gaseous SeBr4, name: selenium tetrabromide by ωB97X-D3(BJ) => Hirshfeld atomic charge of Se 0.41 e, least positive Hirshfeld charge at a single Br center -0.25 e, maximum Br partial atomic charge (Hirshfeld) 0.04 e
gaseous Se(vinyl)Cl⁺, doublet, cation of: chloro(vinyl)selenium by ωB97X-D3(BJ) => Hirshfeld atomic charge of Se 0.54 e, q_Hirshfeld(vinyl) 0.33 e, Hirshfeld atomic charge of Cl 0.13 e, Se Hirshfeld spin population 0.58, vinyl Hirshfeld spin population 0.29, Cl Hirshfeld spin population 0.13
gaseous SeF2⁺, doublet, cation of: selenium difluoride by ωB97X-D3(BJ) => Hirshfeld atomic charge of Se 0.99 e, Hirshfeld charge per F atom 0.01 e, Se Hirshfeld spin population 0.79, integrated spin density on each F atom (Hirshfeld partitioning) 0.10
gaseous SeF, name: selenium monofluoride by ωB97X-D3(BJ) => Hirshfeld atomic charge of Se 0.15 e, Hirshfeld atomic charge of F -0.15 e, Se Hirshfeld spin population 0.91, F Hirshfeld spin population 0.09
gaseous SeH(SiMe3)⁺, doublet, cation of: hydrido(trimethylsilyl)selenium by ωB97X-D3(BJ) => Hirshfeld atomic charge of Se 0.40 e, Hirshfeld charge on the terminal H atom bonded to the central Se 0.11 e, Hirshfeld charge on the trimethylsilyl ligand 0.49 e, Se Hirshfeld spin population 0.91, Hirshfeld N_α − N_β for the terminal H on the central Se 0.02, Hirshfeld spin population on the trimethylsilyl ligand 0.07
gaseous SeO2(OH), name: hydroxodioxoselenium by ωB97X-D3(BJ) => Hirshfeld atomic charge of Se 0.64 e, Hirshfeld charge of the least positive terminal O on the central Se -0.32 e, max. Hirshfeld charge per terminal O on central Se -0.28 e, net Hirshfeld charge of the hydroxide ligand -0.04 e, Se Hirshfeld spin population 0.29, lowest Hirshfeld spin on a single terminal O at the Se centre 0.28
gaseous SeHF⁺, doublet, cation of: fluorohydridoselenium by ωB97X-D3(BJ) => Hirshfeld atomic charge of Se 0.85 e, Hirshfeld atomic charge of H 0.15 e, Hirshfeld atomic charge of F 0.00 e, Se Hirshfeld spin population 0.86, H Hirshfeld spin population 0.02, F Hirshfeld spin population 0.12
gaseous SeH(iPr), name: hydrido(isopropyl)selenium by ωB97X-D3(BJ) => Hirshfeld atomic charge of Se -0.04 e, Hirshfeld charge on the terminal H atom bonded to the central Se 0.04 e, net charge on the isopropyl ligand from Hirshfeld population analysis 0.00 e
gaseous SeOF3⁻, singlet, anion of: trifluorooxoselenium by ωB97X-D3(BJ) => Hirshfeld atomic charge of Se 0.44 e, Hirshfeld atomic charge of O -0.45 e, least positive Hirshfeld charge at a single F center -0.38 e, maximum F partial atomic charge (Hirshfeld) -0.24 e
gaseous SeOF4⁻, doublet, anion of: tetrafluorooxoselenium by ωB97X-D3(BJ) => Hirshfeld atomic charge of Se 0.55 e, Hirshfeld atomic charge of O -0.43 e, Hirshfeld charge per F atom -0.28 e, Se Hirshfeld spin population 0.35, O Hirshfeld spin population 0.02, integrated spin density on each F atom (Hirshfeld partitioning) 0.16
gaseous SeO2Cl2⁻, doublet, anion of: dichlorodioxoselenium by ωB97X-D3(BJ) => Hirshfeld atomic charge of Se 0.50 e, Hirshfeld charge per O atom -0.40 e, Hirshfeld charge per Cl atom -0.35 e, Se Hirshfeld spin population 0.23, integrated spin density on each O atom (Hirshfeld partitioning) 0.10, integrated spin density on each Cl atom (Hirshfeld partitioning) 0.29
gaseous SeCl⁺, triplet, cation of: selenium monochloride by ωB97X-D3(BJ) => Hirshfeld atomic charge of Se 0.72 e, Hirshfeld atomic charge of Cl 0.28 e, Se Hirshfeld spin population 1.59, Cl Hirshfeld spin population 0.41
gaseous SeBr3⁻, singlet, anion of: selenium tribromide by ωB97X-D3(BJ) => Hirshfeld atomic charge of Se 0.05 e, least positive Hirshfeld charge at a single Br center -0.45 e, maximum Br partial atomic charge (Hirshfeld) -0.15 e
gaseous SeO2Br⁻, singlet, anion of: bromodioxoselenium by ωB97X-D3(BJ) => Hirshfeld atomic charge of Se 0.37 e, Hirshfeld charge per O atom -0.45 e, Hirshfeld atomic charge of Br -0.47 e